DFT results

- Au (space group Fm3̄m, no. 225), S on a lattice site (S_Au): PBEsol (remark: this method missed its lab check) relaxation volume 1.3 Å³, slope of the formation energy with tensile biaxial strain in the (111) plane -9 meV/%, slope of the formation energy with tensile strain under uniaxial stress along [100] (minimum over orientations) -2 meV/%, slope of the formation energy with tensile strain under uniaxial stress along [100] (maximum over orientations) 0 meV/%
- cubic Y₂O₃ (space group Ia3̄, no. 206), N–Si defect pair (N_O–Si_Y), lowest-energy structure taken separately for each charge: HSE06 (remark: not checked against measurements) relaxation volume (charge +1, Fermi level at the valence band top) -10.5 Å³, relaxation volume (charge +1, Fermi level at the conduction band bottom) -5.9 Å³
- AlRh (space group Pm3̄m, no. 221), I diffusing interstitially, at the energy maximum along the 3D migration pathway, 3 Al and 6 Rh around I, host Al pushed off regular sites: r²SCAN (remark: rough, from a coarse k-mesh) relaxation volume 43.4 Å³
- baddeleyite (ZrO₂), C–Ge defect pair (C_O–Ge_Zr), lowest-energy structure taken separately for each charge: r²SCAN (remark: not checked against measurements) relaxation volume (charge +2, Fermi level at the valence band top) 6.3 Å³, relaxation volume (charge +2, Fermi level at the conduction band bottom) 6.6 Å³, slope of the formation energy with tensile biaxial strain in the (001) plane (charge +2, Fermi level at the valence band top) 35 meV/%, slope of the formation energy with tensile strain under uniaxial stress along [100] (charge +2, Fermi level at the valence band top) 81 meV/%
- wurtzite GaN, Fe–Li defect pair (Fe_Ga–Li_Ga), lowest-energy structure taken separately for each charge: HSE06 (remark: not checked against measurements) relaxation volume (charge -2, Fermi level at the valence band top) 2.6 Å³, relaxation volume (charge -2, Fermi level at the conduction band bottom) -9.6 Å³, slope of the formation energy with tensile biaxial strain in the (001) plane (charge -2, Fermi level at the valence band top) -24 meV/%, slope of the formation energy with tensile strain under uniaxial stress along [100] (charge -2, Fermi level at the valence band top, minimum over orientations) -12 meV/%, slope of the formation energy with tensile strain under uniaxial stress along [100] (charge -2, Fermi level at the valence band top, maximum over orientations) -6 meV/%
- diamond-cubic Ge (space group Fd-3m), Se on Ge's site, in its lowest form at each charge: r²SCAN relaxation volume (charge +2, Fermi level at the valence band top) 10.6 Å³, relaxation volume (charge +2, Fermi level at the conduction band bottom) 25.5 Å³, slope of the formation energy with tensile biaxial strain in the (001) plane (charge +2, Fermi level at the valence band top) -62 meV/%, slope of the formation energy with tensile strain under uniaxial stress along [110] (charge +2, Fermi level at the valence band top) -30 meV/%
- zinc-blende GaAs, Si–Si defect pair (Si_As–Si_As), lowest-energy structure taken separately for each charge: r²SCAN relaxation volume (charge 0) -2.1 Å³, slope of the formation energy with tensile biaxial strain in the (001) plane (charge 0, minimum over orientations) -17 meV/%, slope of the formation energy with tensile biaxial strain in the (001) plane (charge 0, maximum over orientations) 68 meV/%, slope of the formation energy with tensile strain under uniaxial stress along [110] (charge 0, minimum over orientations) -35 meV/%, slope of the formation energy with tensile strain under uniaxial stress along [110] (charge 0, maximum over orientations) 102 meV/%
- ZrSiO4 (space group I41/amd), F on O's site next to a vacancy of Si, in its lowest form at each charge: HSE06 (remark: not checked against measurements) relaxation volume (charge 0) 3.5 Å³